[revPBE] B2 CoSi: net moment = 0.33 μB/atom
[PBE] Li2CoTiO4 in P1, Cm-ordered: net moment = 0.38 μB/atom